DFT results

| formula | symmetry | case | method | remark | result |
|---|---|---|---|---|---|
| Nb2Zr(010) slab | Fmmm, orthorhombic | 4.9 Å slab | DFT (PBE) | doubtful | DOS at the Fermi level 1.795 states/eV per atom |
| NZr(10-10) slab | P63/mmc, hexagonal | 5.5 Å slab | optB86b-vdW | - | electronic density of states near the Fermi level (within about 0.2 eV) 0.455 states/eV per atom |
| GaAl6 | C2/m | neutral Ga vacancy, 35-atom cell, Al-rich | DFT (PBE) | doubtful: it includes the strain energy of another functional's geometry | E_form 0.38 eV |
| LaSiY(100) slab | I4/mmm, tetragonal | 8.9 Å slab | DFT (PBEsol) | - | electronic density of states near the Fermi level (within about 0.2 eV) 1.333 states/eV per atom |
| S3Sb2 | Pnma, orthorhombic | 2D form, 1-layer slab | PBE+D3 | - | electron affinity 4.05 eV |
| ordered Ga0.5Al0.5BN2(010) slab | Cm, monoclinic | 4.2 Å slab | PBE+D3(BJ) | - | calculated energy band gap 1.53 eV |
| Si2Th3(101) slab | P4/mbm, tetragonal | 3.6 Å slab | r²SCAN+SOC | - | vacuum work function 3.10 eV |
| MoS2Se2Sn | P3m1, trigonal | niobium atom occupying a tin lattice site (Nb(Sn)), 1 out of 4 | PBE+D3(BJ) | - | electronic density of states near the Fermi level (within about 0.4 eV) 0.264 states/eV per atom |
| Zn4SSe2Te | P3m1 | (11-20) surface, 6.1 Å film | r²SCAN+rVV10 | - | electron affinity 3.45 eV |
| ordered YTa0.5Nb0.5O4 | C2, monoclinic | - | HSE06@PBE | - | calculated energy band gap 5.69 eV |
| HfS4Sn | C2/m, monoclinic | 2D form, 2-layer | PBE+D3(BJ) | - | electron affinity 6.20 eV |
| rhombohedral B4C | - | neutral boron monovacancy (V(B)) (next to 6 B), 60-atom host supercell, C-rich regime | DFT (PBEsol) | - | E_form 5.30 eV |